At the r2SCAN+rVV10 level, EuCd2As2 [P-3m1] shows a formation enthalpy of -0.8 eV/atom.